dissociative ionization of gaseous PN by electron impact to form P⁺ + N + 2 e⁻, parent molecule: phosphorus mononitride; ωB97M-V//ωB97X-D3(BJ) (remark: not checked against measurements); thermochemical threshold energy at 0 K 16.53 eV
the gas-phase dissociative electron attachment e⁻ + OsOCl3 → OsCl3⁻ + O; CCSD(T)//ωB97X-D3(BJ) (remark: not checked against measurements; a large triples correction); thermochemical threshold energy at 0 K 2.10 eV
gas-phase dissociative ionization e⁻ + GaMe2(OMe) → GaMe(OMe) + CH3⁺ + 2 e⁻; PBE0-D3(BJ)//ωB97X-D3(BJ) (remark: not checked against measurements); thermochemical threshold energy at 0 K 13.07 eV
the gas-phase ion-pair formation e⁻ + SiMe3(O2CH) → SiMe3⁺ + O2CH⁻ + e⁻; B2GP-PLYP-D3(BJ)//ωB97X-D3(BJ) (remark: not checked against measurements); thermochemical threshold energy at 0 K 8.06 eV
F-atom loss on electron ionization of gaseous RuF(CO) (products: Ru(CO)⁺ + F + 2 e⁻); CCSD(T)//ωB97X-D3(BJ) (remark: not checked against measurements); thermochemical threshold energy at 0 K 11.93 eV
the gas-phase dissociative electron attachment e⁻ + HfF3Cl → HfF3 + Cl⁻; PBE0-D3(BJ)//ωB97X-D3(BJ) (remark: not checked against measurements); thermochemical threshold energy at 0 K 1.71 eV
dissociative electron attachment to gas-phase CF$_{3}$CH$_{2}$CF$_{3}$ yielding CF$_{3}$CH$_{2}$CF$_{2}$⁻ + F, parent molecule: 1,1,1,3,3,3-hexafluoropropane; CCSD(T)//ωB97X-D3(BJ) (remark: not checked against measurements); thermochemical threshold energy at 0 K 4.00 eV
gas-phase dissociative ionization e⁻ + AlMe2(NH3) → AlMe2⁺ + NH3 + 2 e⁻; PBE0-D3(BJ)//ωB97X-D3(BJ) (remark: not checked against measurements); thermochemical threshold energy at 0 K 7.06 eV
gas-phase dissociative ionization e⁻ + ZrEt4 → ZrEt3 + C2H5⁺ + 2 e⁻; ωB97M-V//ωB97X-D3(BJ) (remark: not checked against measurements); thermochemical threshold energy at 0 K 10.99 eV
CF$_{3}$⁺ + Zn + 2e⁻ fragmentation channel of gas-phase Zn(CF$_{3}$) under electron ionization; PBE0-D3(BJ)//ωB97X-D3(BJ) (remark: not checked against measurements); thermochemical threshold energy at 0 K 9.76 eV
dissociative electron capture by HfCl$_{3}$(NH$_{2}$) in the gas phase giving HfCl$_{3}$ + NH$_{2}$⁻; ωB97M-V//ωB97X-D3(BJ) (remark: not checked against measurements); thermochemical threshold energy at 0 K 3.99 eV
WCl$_{2}$ + H⁻ channel of DEA to gaseous WHCl$_{2}$; B2GP-PLYP-D3(BJ)//ωB97X-D3(BJ) (remark: not checked against measurements; a ground state's spin is unsure); thermochemical threshold energy at 0 K 2.43 eV